| formula | symmetry | method | κ_lat along the a axis at 300 K from the phonon Boltzmann equation in r2SCAN [W m⁻¹ K⁻¹] | phonon thermal conductivity along b at 300 K from r²SCAN Boltzmann transport calculations [W m⁻¹ K⁻¹] | c-axis phonon thermal conductivity κ_ph at T = 300 K (Boltzmann transport equation, r²SCAN meta-GGA) [W m⁻¹ K⁻¹] | Λ_50 at 300 K (phonon BTE, r2SCAN) [nm] | directionally averaged lattice thermal conductivity κ_l at 300 K for a monoisotopic composition (Peierls–Boltzmann equation, r2SCAN) [W m⁻¹ K⁻¹] | four-phonon scattering rate of heat-carrying phonons normalized to their total rate at 300 K (Boltzmann equation, r2SCAN functional) [%] |
|---|---|---|---|---|---|---|---|---|
| chalcopyrite LiInTe2 | I-42d | r2SCAN+rVV10 | 3.93 | 3.93 | 5.24 | 110.5 | 4.44 | 24.8 |
| half-Heusler yttrium platinum antimonide | - | DFT-r2SCAN | 4.18 | 4.18 | 4.18 | 33.3 | 4.20 | 6.7 |